According to r2SCAN, a Ga atom (bonded to 4 O; 3.14 Å from the defect) at an O vacancy (charge 0; the missing O was bonded to 3 Ga; nearest metals Ga at 1.5 Å, Ga at 1.6 Å, Ga at 2.2 Å, Ga at 3.1 Å and Zn at 3.5 Å) in gallium zinc oxide (amorphous, 5 Ga per 1 Zn) (remark: such values missed their lab check; a learned potential made the glass) has a C_Q (e²qQ/h) of ⁷¹Ga of 9.7 MHz and an asymmetry parameter η of the electric field gradient tensor of 0.62.